According to G0W0+BSE, Ag₂GeCdCl₆ (R3, #146) has a binding energy of the lowest direct exciton of 0.511 eV, an energy of the lowest bright exciton of 3.856 eV and a refractive index at 589 nm with excitons of 2.131.
According to G0W0+BSE, H₂HgNCl (Pmma, #51) (-0.5% uniaxial deformation along [010]) has a binding energy of the lowest direct exciton of 0.572 eV and a refractive index at 589 nm with excitons of 1.928.
At the HSE06+BSE level, BaO₂ (Cmcm, #63) shows a binding energy of the lowest direct exciton of 1.927 eV.
According to HSE06+BSE, AlBiF₆ (R3̄, #148) (at 4 GPa) has a binding energy of the lowest direct exciton of 1.222 eV, an energy of the lowest bright exciton of 5.843 eV and a refractive index at 589 nm with excitons of 1.707.